Computed values

At the r2SCAN level, zirconium-site lanthanum neighboring zirconium-site lanthanum (La_Zr–La_Zr) in zircon-type ZrSiO4 shows a binding energy (positive if they attract) (La_Zr(0) + La_Zr(0) → La_Zr–La_Zr(0)) of 0.13 eV and a binding energy (positive if they attract) (La_Zr(-1) + La_Zr(-1) → La_Zr–La_Zr(-2)) of -0.25 eV.
According to r2SCAN + SOC, MnPdPtCu in F-43m has an orbital moments (spins along [1 −1 1], Mn) of 0.025 μB, an orbital moments (spins along [1 −1 1], Pd) of 0.003 μB, an orbital moments (spins along [1 −1 1], Pt) of 0.014 μB and an orbital moments (spins along [110], Mn) of 0.027 μB.
According to r2SCAN, amorphous GeTeSe (atomic ratio Ge:Te:Se = 5:59:36) has a static dielectric constant of 19.043.
According to r2SCAN + SOC, orthorhombic Na2VBr2Cl2 in Cmmm, no. 65 has a magnetic anisotropy constant of 0.033 MJ/m³ and a magnetic anisotropy energy of 0.035 meV per magnetic atom.
At the r2SCAN+U+rVV10 level, monoclinic HgCo2Cl6 in C2/c, no. 15 shows a field gradient Vzz (Hg) of 20.5 ×10²¹ V/m², a field gradient's asymmetry (Hg) of 0.51, a quadrupole coupling size (Hg) of 192 MHz and a highest NQR line (Hg) of 99.8 MHz.
According to r2SCAN+rVV10 shifted to the HSE06 gap, monoclinic Cs3Ba2NpS6 in C2/m, no. 12 has a refractive index at 589 nm (nearly perpendicular to the ab plane) of 2.22 and a refractive index at 589 nm (at 4° from a) of 2.32.
At the r2SCAN + SOC level, tetragonal FePd4Au3 in P4/mmm, no. 123 shows a magnetic anisotropy constant of -0.89 MJ/m³.
According to r2SCAN + SOC, monoclinic Ni5Rh2 in C2/c, no. 15 has an orbital moments (spins along b, Rh) of 0.067 μB and an orbital moments (spins along [403], Rh) of 0.067 μB.
According to r2SCAN, monoclinic BaCoS2 in P21/m, no. 11 has a Curie Weiss temperature of -614 K.
At the r2SCAN + SOC level, ZrMnRh4Zn2 in P4/mmm shows an orbital moments (spins along b, Mn) of 0.024 μB and an orbital moments (spins along a, Mn) of 0.025 μB.
At the HSE06 + SOC level, electrons as charge carriers in trigonal silver cobalticyanide in P-31m, no. 162 shows a Seebeck coefficient at 300 K (doping 1e+18 per cm³) of -576 μV/K, a Seebeck coefficient at 300 K (doping 1e+19 per cm³) of -380 μV/K, a Seebeck coefficient at 300 K (doping 1e+20 per cm³) of -204 μV/K and a Seebeck coefficient at 300 K (doping 1e+21 per cm³) of -116 μV/K.
At the r2SCAN+rVV10 level, cubic Pr3Au3Bi4 in I-43d, no. 220 shows a field gradient Vzz (Au) of -1.44 ×10²¹ V/m², a field gradient's asymmetry (Au) of 0.00, a quadrupole coupling size (Au) of 19.1 MHz and a highest NQR line (Au) of 9.55 MHz.
At the r2SCAN level, tetragonal Ag2BiSbSe4 in I-4m2, no. 119 shows a quadrupole coupling size (Sb) of 46.2 MHz and a highest NQR line (Sb) of 13.9 MHz.
At the r2SCAN level, monoclinic AgAsO2 in C2, no. 5 shows a rms displacement at 298 K (O, a) of 0.141 Å, a rms displacement at 298 K (O, b) of 0.114 Å and a rms displacement at 298 K (O, c) of 0.117 Å.
At the r2SCAN level, monoclinic zinc tungsten oxide in P2/c, no. 13 shows a rms displacement at 298 K (Zn, c) of 0.075 Å, a rms displacement at 298 K (W, b) of 0.059 Å and a rms displacement at 298 K (W, c) of 0.054 Å.
According to r2SCAN, a neutral Sb vacancy in NbFeSb in F-43m (Sb-rich) (remark: ends as Nb on Sb's site beside a vacancy of Nb) has a defect formation energy of 5.36 eV.
At the r2SCAN level, cubic CoFeCr4S8 in F-43m, no. 216 shows an other spins edge below the valence band top of 0.43 eV and an other spins edge above the conduction band bottom of 0.36 eV.
At the r2SCAN + SOC level, Ta2NbFe3 in P4/mmm shows an orbital moments (spins along c, Ta) of -0.011 μB, an orbital moments (spins along c, Nb) of 0.001 μB and an orbital moments (spins along a, Ta) of -0.006 μB.
At the r2SCAN + SOC level, hole-type charge carriers in orthorhombic Rb2Au3Tl in Pmma, no. 51 (remark: The undoped crystal's own electrons and holes change the coefficient by 10 μV/K or more up to 10²⁰ per cm³ at 300 K, up to 10²⁰ at 600 K and up to 10²¹ at 900 K, and the second set's often at heavier doping and lower temperature too. Those values, of which some even have their sign reversed, hang on the overlap, and on giving electrons and holes the same relaxation time. r2SCAN can close a real gap. HSE06 gives these bands no gap) shows a highest power factor over relaxation time (300 K) of 0.54 ×10¹⁰ W/(m K² s).
According to HSE06 + SOC, electrons as charge carriers in HP-potassium triborate has a Seebeck coefficient at 900 K (doping 1e+21 per cm³) of -55 μV/K.
According to r2SCAN, the 193Ir Mössbauer effect in triclinic RhIrSe6 in P-1, no. 2 has a quadrupole splitting (Ir) of 1.28 mm/s, a field gradient Vzz (Ir) of 7.67 ×10²¹ V/m² and a field gradient's asymmetry (Ir) of 0.73.
According to r2SCAN with HSE06 band edges, V on Mo's site in Rb2MoO2F4 in Ama2 (in the growth that favours it most) has a formation energy with Fermi level in mid gap of 1.57 eV.
At the DD-RSH-CAM level, arsenic-site tellurium (Te_As) in monoclinic IrSbAs in P21/c, no. 14 (remark: further charges may be stable) shows a transition level above valence band (+1/-1) of 0.65 eV and a transition level below conduction band (+1/-1) of 0.44 eV.
According to r2SCAN, the 189Os Mössbauer effect in orthorhombic Er3Os in Pnma, no. 62 has a quadrupole coupling (Os) of 9.74 mm/s, a field gradient Vzz (Os) of 13.7 ×10²¹ V/m² and a field gradient's asymmetry (Os) of 0.19.